* Ge1 O1 Zr3(1 0 0) (Cmcm), 5.3-Å-thick slab: r2SCAN+D3(BJ) theoretical band gap 0.00 eV
* Tl2LiAgI2Cl2 (Pmm2): DFT-PBEsol (remark: doubtful) hole mass (harmonic mean over directions) 0.529 m_e
* Ba2 Bi1 Cu1 O6 (I4/mmm), neutral point defect Vac_Bi, 40-atom supercell, referenced to the pure elements: DFT-r2SCAN formation energy 7.84 eV
* ScPt2 (Fddd), Ni substituting for Pt (next to 6 Pt and 6 Sc), 1 in 16: DFT-r2SCAN lattice constant a 5.596 Å, lattice constant b 5.597 Å, lattice constant c 24.78 Å, mean distance from the doped site to its 12 nearest neighbours 2.835 Å, change in volume per atom -0.848 %
* Co1 Rh4(1 1 0) (I4/m), 8.3-Å-thick slab: DFT-PBEsol density of states within about 0.2 eV of the Fermi level 1.757 states/eV per atom, spin polarisation near the Fermi level -14.63 %, largest spin moment on one atom 1.688 μB
* O1 Sc3 Zr1 (Cm), neutral point defect Vac_Zr (13-fold site), 30-atom supercell, referenced to the pure elements: DFT-r2SCAN formation energy 2.08 eV
* Al6 Rh5 Ru1 (Immm): DFT-r2SCAN volume 13.2 Å³ per atom
* Mg3Y3Ag2Zn (P31m), neutral Mg-on-Ag antisite, 27-atom cell, from the pure elements: DFT-r2SCAN formation energy 0.90 eV
* Ag2 Ca1 S4 Sn1 (I-42m): DFT-r2SCAN (remark: doubtful) hole mass (harmonic mean over directions) 0.614 m_e
* Be2Si2PAs3 (C2), Ge substituting for As (site 1 of 2), 6.67% Ge: DFT-r2SCAN theoretical widest gap near the Fermi level 0.935 eV, theoretical gap between filled and empty levels 0.000 eV
* Ti3 V1 (Cmcm): DFT (LDA) (remark: doubtful: it includes the strain energy of another functional's geometry) formation energy 0.09 eV per atom
* Mn3 Ta1 V2 (P4/mmm), neutral point defect Va_Mn (next to 6 Mn, 4 Ta and 4 V), 24-site supercell: AM05 density of states within about 0.4 eV of the Fermi level 0.589 states/eV per atom